Computed values

At the r2SCAN level, tetragonal Sn2In2PtNi (P-4m2, No. 115) shows a width of the hyperbolic range of photon energy of 0.00 eV, a chroma C* of 8, a lightness L* of 80, a redness a* of -4, a yellowness b* of -7 and a least plasma energy over polarisations of 5.82 eV.
According to HSE06, SrMg2Bi2 (P-3m1) has a calculated least direct gap of 1.13 eV.
At the r2SCAN level, trigonal Al3Ge5Si2As2 (P3m1, No. 156) shows a density of 4.00 g/cm³, an energy above competing phases of 46 meV/atom, a cohesive energy of 3.93 eV/atom and a states at Fermi level of 0.18 per eV per atom.
At the a constant relaxation time in r2SCAN with spin-orbit coupling level, cubic BaKP (F-43m, No. 216) (temperature: 300, doping: 20) shows a Seebeck coefficient with 10²⁰ electrons per cm³ at 300 K from the bands alone of -263 μV/K and a Seebeck coefficient with 10²⁰ holes per cm³ at 300 K from the bands alone of 324 μV/K.
According to PBEsol, trigonal Bi2Te (P-3m1, No. 164) (wavelength: 250, thickness: 10) has a reflectance at 250 nm of 42 %, a plasmonic quality −ε1/ε2 at 250 nm of 0.69, a lightness L* of 92, a redness a* of 0.00, a yellowness b* of 0.00 and a chroma C* of 0.00.
According to r2SCAN+rVV10, orthorhombic BeLi2F4 (Cmcm, No. 63) has a calculated band gap of 9.1 eV.
At the HSE06 level, tetragonal TiCu2Li2S4 (I-42m, No. 121) shows a net moment of 0.0 μB per atom.
According to HSE06, triclinic SrBaSbO4 (P1, No. 1) has a calculated band gap of 2.3 eV.